compound & case & theory & remark & result \\
\hline
Mo (110), bare & reaction Ta(NtBu)(NMe2)3 → Ta(NtBu)(NMe2)2* + NMe2* (Ta(NtBu)(NMe2)3 = (tert-butylimido)tris(dimethylamido)tantalum), 1.12 nm² of surface per supercell & rev-vdW-DF2//r2SCAN+rVV10 & not checked against measurements & reaction energy from the separated reactants to the adsorbed products -4.00 eV \\
reaction Ru(cyclo[CCHCHCHCHCH])(tmm)* → Ru(tmm)* + cyclo[CCHCHCHCHCH]* on Ru(0001) & tmm: trimethylenemethane & r2SCAN+rVV10//rev-vdW-DF2 & this method puts whole depositions too far uphill & reaction energy for separately adsorbed reactants and products 0.65 eV \\